Simulation summary

- Ru(0001) slab with H adatoms in threefold fcc sites at full monolayer coverage, O atom (bonded to 3 Ru of the surface) of adsorbed atomic O, coverage 0.99 per nm²: r²SCAN+rVV10 (remark: at best metastable, as a reacted form is lower; a bond of the surface opens) minimum adsorbate–substrate bond length d(O–Ru) 1.98 Å, longest O–Ru bond length to the surface 1.99 Å, height h above the top non-H atom of the adsorbate-free slab 1.2 Å